hydroxylated monoclinic ZrO2(-111) surface (4.5 bridging OH/nm²), surface Zr atom (bonded to 6 O, and to O of the adsorbate; 1.3 Å below the adsorbate-free surface's top heavy atom) beside the adsorbed product of the step O-Zr(C5H5)(NMe2)2* + H2O → O-Zr(C5H5)(NMe2)(OH)* + HNMe2 (earlier: ZrCp(NMe2)3 binds at O-H and loses NMe2 as HNMe2), adsorption density 0.75 nm⁻² / r²SCAN on r²SCAN+rVV10 geometries (remark: the product may have lower forms) / Bader charge of Zr (ground state) 2.68 e / Bader charge of Zr (with the core hole, counting its charge) 2.73 e